First-principles data

When Mo(CH$_3$)F$_4$(ads) → MoF$_4$(ads) + CH$_3$(ads) on Mo(110) is calculated with harmonic transition-state theory on RPBE//rev-vdW-DF2, the log10 k$_f$(200 °C) in s⁻¹ is 5.1, the log10 k$_f$(300 °C) in s⁻¹ is 6.5, the log10 k$_f$(400 °C) in s⁻¹ is 7.5 and the log₁₀(k_−1/s⁻¹), reverse step, per site with θ = 1 for each reacting adsorbate, T = 300 °C is 0.3. We ran r²SCAN+rVV10 on adsorbed C$_2$H$_6$ on an unsupported MoS$_2$ monolayer (undissociated, 0.72 molecules/nm²) and found that its minimum nonbonded H(ads)···S(surf) distance is 3.00 Å, its largest change in C-H bond length on adsorption is 0.002 Å and its largest-magnitude change in C-C bond length on adsorption (signed) is -0.001 Å. When an F atom (in ClF; bonded to Cl) of reacted ClF3 (split into ClFO (with O from the slab, with no bond to the surface) and 2 × F (on Si)) on dried non-crystalline SiO$_2$ with strained, surface-exposed Si and free OH at an areal density of 1.4 nm⁻² (θ = 0.69 nm⁻²) is calculated with HSE06 ΔSCF on r²SCAN+rVV10 geometries (remark: its lab check passed, but had no case like this; one small patch, and a learned potential made the glass; the surface is metastable, as it has a lower form; other products may be lower; less sure, as electrons probably drifted into a level that the hole pulls down), the F 1s binding energy (referenced to the vacuum level of the adsorbate-free surface, calibrated to one measured line) is 692.52 eV. When an interstitial Cu atom in monoclinic hafnium dioxide (P2$_1$/c) (charge +2, spin 1/2, about Ci symmetry, nucleus: Hf with 7 O at 2.04 to 2.23 Å and 1 Cu at 2.55 Å, 2.55 Å from the atom with the most spin, mean of 2 alike) is calculated with PBEsol on HSE06 geometries (remark: hardly checked against measurements for such a metal; the isotropic part lacks core polarization), the A$_{iso}$(¹⁷⁷Hf) is -5.37 MHz and the dipolar ¹⁷⁷Hf hyperfine coupling constant T (A∥ = a$_{iso}$ + 2T) is -0.24 MHz. We ran LAK on r²SCAN geometries on an O atom (bonded to 1 Ga and 2 Zn; 3.21 Å from the defect) at an O vacancy (charge +2; the missing O was bonded to 1 Ga and 2 Zn; nearest metals Zn at 2.5 Å, Zn at 2.5 Å, Ga at 2.9 Å, Ga at 3.1 Å and Ga at 3.4 Å) in amorphous Ga-Zn oxide (Ga:Zn = 1:2) (remark: such values missed their lab check; a learned potential made the glass; includes a lasting rearrangement of the glass) and found that its ¹⁷O QCC (C_Q) is -4.54 MHz. We ran hybrid DFT (HSE06) on a Co substitutional on Al in aluminum nitride (AlN) (net charge: -1, number of unpaired electrons: 3) and found that its Co-N bond length (3 nearest N atoms) is 2.00 Å, its radial force constant k$_r$ between Co and each of its 3 nearest N neighbours is 6.5 eV/Å², its distance between Co and its 4th closest N neighbour is 2.03 Å and its bond-stretching force constant k between Co and its 4th closest N atom is 5.5 eV/Å². We ran LAK on r²SCAN geometries on an H atom (neighbours In at 1.80 Å (which has 4 O), In at 2.35 Å (4 O); nearest O at 2.66 and 2.70 Å) at an O vacancy holding one H (charge 0; as H on metal; the missing O was bonded to 3 In and 1 Ga; nearest metals In at 2.1 Å, In at 2.4 Å, Ga at 2.6 Å, In at 3.0 Å and In at 3.0 Å) in amorphous In-Ga-Zn oxide (In:Ga:Zn = 4:1:1) (remark: a learned potential made the glass; this form is never the stable one in HSE06) and found that its s-orbital spin population in the atom's PAW sphere is 0.013 electrons. When ZrCl4 adsorbed on bare bixbyite In2O3(111) (coverage 0.56 per nm², intact) is calculated with r²SCAN+rVV10 (remark: not checked against measurements; partly dissociated, with a bond stretched by over 18%; at best metastable, as a reacted form is lower in r2SCAN+rVV10), the E$_{ads}$ (negative for stable adsorption) is -2.85 eV. When the gas-phase dissociative ionization e⁻ + GeMe2F → GeMe2 + F⁺ + 2 e⁻ is calculated with r²SCAN-D4//ωB97X-D3(BJ) (remark: not checked against measurements; a structure keeps a stray imaginary mode), the thermodynamic threshold energy at 0 K is 22.08 eV. We ran HSE06 on r²SCAN+rVV10 geometries on 4-layer WSe$_2$ with AbA BcB CaC AbA stacking (stacking read from the bottom up, capitals denote anions, perpendicular displacement field D/ε0, positive from bottom to top, ions clamped) (remark: not checked against measurements) and found that its frozen-ion polarizability normal to the layers per area divided by the vacuum permittivity ε_0 (slope of potential jump vs. field) is 22.02 Å. We ran PBE0-D3(BJ)//ωB97X-D3(BJ) on the gas-phase dissociation CoI2 → CoI + I (remark: not checked against measurements; includes a large, rough spin-orbit shift) and found that its bond strength (BDE, 0 K) is 2.99 eV. When the splitting of SiHF$_2$-H at the Si-H bond by F⁻ under aqueous conditions (3 added explicit waters, c(etchant) = 1 mol/L, along the associative path) is calculated with LC-ωPBE-D3(BJ)/SMD//B3LYP-D4 (remark: this method missed its lab check), the ΔG of the reactant complex vs. separated reactants (25 °C) is 28.8 kJ/mol, the ΔG(INT) vs. separated reactants (adduct, 25 °C) is -13.3 kJ/mol, the Gibbs energy of the second transition state relative to the separated reactants (Si-O forms, Si-H breaks and 3 H transfers, 25 °C) is 77.2 kJ/mol and the free energy of the product complex with respect to the isolated reactants at 25 °C is -102.4 kJ/mol. We ran RPBE on a substitutional Ta dopant in copper (Cu) (remark: the same calculation in PBEsol missed its lab check) and found that its relaxation volume ΔV$_{rel}$ is 7.5 Å^3, its strain derivative of the formation energy under tensile biaxial strain in the (111) plane is -76 meV/% and its strain coefficient of the formation energy for uniaxial stress along [100], tension positive is -11 meV/%. When an O atom (bonded to C; O-C 1.14 Å) of intact adsorbed W(CO)6 on bare (001) surface of C54-TiSi$_2$ (θ = 0.64 nm⁻²) is calculated with r²SCAN+rVV10 (remark: the thin slab distorts; the surface is metastable, as it has a lower form; at best metastable, as a reacted form is lower), the height above the topmost non-hydrogen atom of the adsorbate-free surface is 4.1 Å. We ran r²SCAN+rVV10 on polar orthorhombic (Pca21) HfO2 with uncompensated vacancies on 3.12% of the O sites (clamped to the polar phase's (001) plane at 0% biaxial strain, in its own lowest orientation, Hf32O62 cell) (remark: not checked against measurements) and found that its calculated energy gap (counting any defect levels) is 1.59 eV. We ran TASK on r²SCAN geometries on GaAs (F-43m) with Si on 1.56% of the Ga sites (3.4×10²⁰ cm⁻³) (periodic array of neutral dopants, at the undoped r2SCAN lattice, no spin-orbit coupling) (remark: not checked against measurements) and found that its electron–dopant scattering potential (rms matrix element × cell volume) for states 0.96 Å⁻¹ apart and 0.43 eV from the band edge is 110 eV Å³. We ran DFT (r2SCAN) on an O atom (bonded to 3 In and 1 Ga; 3.39 Å from the defect) at interstitial H (charge +1; as a hydroxyl; nearest metals In at 2.6 Å, Ga at 2.6 Å, In at 2.6 Å, Ga at 2.6 Å and In at 2.9 Å) in amorphous In-Ga-Zn oxide (In:Ga:Zn = 2:1:1) (remark: not checked against measurements; a learned potential made the glass; includes a lasting rearrangement of the glass; without the cell's charged background, about 0.2 eV higher per unit of positive charge; with the core hole its sign may differ) and found that its O 1s binding energy shift without final-state effects, relative to the O average in the defect-free film is -0.06 eV and its initial-state O 1s core-level binding energy shift relative to the same atom in the defect-free structure is 0.09 eV. When an O atom (neighbours In at 2.07 Å (which has 5 O), In at 2.15 Å (6 O), In at 2.19 Å (6 O)) in amorphous In-Ga-Zn oxide (In:Ga:Zn = 10:1:1) (defect-free, quenched sample 2, 1 eV broadening, energy scale calibrated to ZnO's measured peak) is calculated with r²SCAN with half a core hole (remark: such values missed their lab check; a learned potential made the glass), the O K-edge onset energy (σ = 0.25 Mb) is 530.87 eV, the O K-edge absorption centroid position in the 528–548 eV window is 538.23 eV, the E$_{peak}$ (O K-edge XAS, peak 1 of 3) is 533.6 eV, the energy position of oxygen K-edge XANES peak 2 of 3 is 539.0 eV and the position of the 3rd of 3 oxygen K-edge X-ray absorption peaks is 541.3 eV. When gaseous WCl5(NiPr2) is calculated with PBE0-D3(BJ), the shortest W–Cl bond distance between the central atom and a ligand is 2.301 Å, the max. W-Cl bond length (central atom to ligand) is 2.337 Å, the r(W-N) between the central atom and the ligand is 1.936 Å, the IAO net atomic charge on the central tungsten atom is 1.41 e and the QTAIM charge on the central W is 2.62 e. We ran rev-vdW-DF2 on an ordered monolayer of the sulfonic acid C12H26O3S (R-SO3H → RSO3* + H*, R = dodecyl, H* on a surface anion) on adsorbate-free α-Al$_2$O$_3$(0001) (molecular coverage 5.11 nm⁻², 1 per periodic cell) (remark: this kind of calculation missed its lab check) and found that its molecular layer thickness, taken as the vertical distance from the uncoated surface's top atom to the layer's top atom, H not counted is 15.9 Å. We ran r²SCAN-D4/SMD//B3LYP-D4 on the aqueous cleavage of the Si-H bond of SiH(SiH3)2-H (a cluster model of silicon) by NH3 (3 further explicit waters, etchant at 1 mol/L, direct path with no adduct) (remark: this method missed its lab check; no saddle was found, so a constrained structure stands in for it) and found that its Gibbs free energy change from the isolated reactants to the first transition state, where the silicon–nitrogen bond forms and the silicon–hydrogen bond breaks, at 25 °C is 154.6 kJ/mol. When gaseous Hf(vinyl)(OMe)3 (name: trimethoxo(vinyl)hafnium) is calculated with ωB97M-V//ωB97X-D3(BJ), the energy change of the cation on relaxation from the neutral geometry is -1.08 eV. When a Cl atom (in ClMoO2; bonded to Mo) of the adsorbed product of the step O-H* + MoO2Cl2 → O-MoO2Cl* + HCl on Si$_{0.5}$Ge$_{0.5}$(100) passivated with OH on the Si end and H on the Ge end of every dimer, switching sides from one dimer to the next in the row (θ = 0.82 nm⁻²) is calculated with r²SCAN+rVV10 (remark: one random arrangement of the alloy; the product may have lower forms), the d(Cl–Mo) is 2.25 Å and the height above the topmost non-hydrogen atom of the adsorbate-free surface is 3.2 Å. We ran LAK on r²SCAN geometries on a Ga atom (bonded to 4 O; 3.48 Å from the defect) at an O vacancy (charge 0; the missing O was bonded to 1 In, 1 Ga and 1 Zn; nearest metals Zn at 1.3 Å, Ga at 2.0 Å, In at 2.4 Å, Ga at 3.2 Å and Ga at 3.5 Å) in a-InGaZnO$_4$ obtained at a quenching rate of 270 K ps⁻¹ (remark: such values missed their lab check; a learned potential made the glass) and found that its ⁷¹Ga NMR quadrupolar coupling parameter C_Q is -22.3 MHz. When the etch step Cl2(g) → Cl (on its neighbour Ge) + Cl (on the site's own Ge), with the surface's Ge-Ge (the named bond) parted (the first reaction of Cl2 near the Ge-Ge back bond of (*Ge)2GeCl2; once the site has reacted with 1 Cl2) on Ge(100)-(2×1), with one Cl on each dimer atom (1.28 nm² cell) is calculated with transition-state theory on rev-vdW-DF2//r²SCAN+rVV10 (remark: r2SCAN+rVV10 missed its lab check on barriers; another bond may react more easily; includes the strain of a crowded layer), the log10 r (r in s⁻¹ per free site) from the gas phase at 1 Torr, 25 °C is -0.3, the log10 r (r in s⁻¹ per free site) from the gas phase at 1 Torr, 250 °C is 1.0, the log10 r (r in s⁻¹ per free site) from the gas phase at 1 Torr, 600 °C is 1.8, the log10 of the kinetic constant in s⁻¹ for the adsorbed molecule passing over the barrier at 25 °C is 6.4 and the log10 of the kinetic constant in s⁻¹ for the adsorbed molecule passing over the barrier at 250 °C is 8.7. We ran TASK on r²SCAN geometries on β-phase Ga$_2$O$_3$ (C2/m) doped on O sites to Cl/(Cl + O) = 1.11 at.% (6.3×10²⁰ Cl atoms/cm³) (periodic array of neutral dopants, site beside 3 Ga (1 of them tetrahedral), at the undoped r2SCAN lattice, no spin-orbit coupling) (remark: not checked against measurements) and found that its VBM shift upon doping, with host-core alignment is -0.004 eV, its retained spectral weight at the valence band maximum (VBM) is 98 %, its Cl character of the VBM is 0.6 %, its change in CBM energy due to doping, with the host atom cores as reference is -0.026 eV, its unfolded spectral weight of the conduction band minimum is 99 % and its percentage contribution of chlorine to the conduction band minimum (CBM) is 0.5 %. We ran binary-encounter-Bethe (BEB) theory on Hartree-Fock orbitals with an ωB97M-V threshold on gaseous AlH(OSiH3) (name: hydrido(siloxo)aluminium) (remark: not checked against measurements) and found that its maximum total EI cross section is 8.87 Å² and its incident electron energy at maximum ionization cross section is 65 eV. We ran rev-vdW-DF2 on C$_2$H$_6$* → 2 CH$_3$* on Al/Ni-terminated NiAl(110) (remark: not checked against measurements) and found that its energy change of the surface reaction, each species adsorbed on its own is 1.03 eV. When a Ga atom (neighbours O at 1.81, 1.88 and 1.96 Å; H at 1.57 Å; nearest metal Zn at 2.79 Å; 1.57 Å from the defect) at an O vacancy holding two H (charge 0; as two H on metals; the missing O was bonded to 1 In, 1 Ga and 2 Zn; nearest metals In at 1.9 Å, Zn at 2.4 Å, Zn at 2.4 Å, Ga at 2.7 Å and Zn at 3.4 Å) in amorphous In-Ga-Zn-O (In:Ga:Zn = 1:1:2) is calculated with HSE06 ΔSCF on r²SCAN geometries (remark: not checked against measurements; a learned potential made the glass; includes a lasting rearrangement of the glass), the Ga 2p binding energy relative to the average for gallium in the defect-free film is 0.04 eV. When the aqueous [SiO(C$_2$H$_5$O$_2$)(OH)$_2$]⁻ ion (tetrahedral, singlet, ligand bound by 1 alcohol O, protonated at alcohol O; ligand, in any protonation state: ethylene glycol) is calculated with B3LYP-D4/C-PCM with no outer waters, the bond length from Si to the ligand's alcohol O is 1.666 Å, the r(Si-oxo) is 1.576 Å and the Si–OH bond length is 1.664 Å. When the gas-phase reaction Ti(NEt2)(OMe)3 → Ti(NHEt)(OMe)3 + C2H4 is calculated with ωB97M-V//PBE0-D3(BJ) (remark: not checked against measurements), the reaction enthalpy at 298 K is 79.8 kJ/mol, the free energy change ΔG for the reaction at 298 K, 1 bar is 29 kJ/mol, the free energy change ΔG for the reaction at 500 K, 1 bar is -7 kJ/mol and the free energy change ΔG for the reaction at 700 K, 1 bar is -42 kJ/mol. When gaseous Sr(allyl)2 (name: bis(allyl)strontium) is calculated with PBE0-D3(BJ)//ωB97X-D3(BJ) (remark: not checked against measurements), the vertical ionisation energy (VIE) is 6.77 eV, the IP_ad is 6.42 eV, the adiabatic electron affinity is 0.48 eV and the vertical photodetachment energy of the anion is 0.70 eV.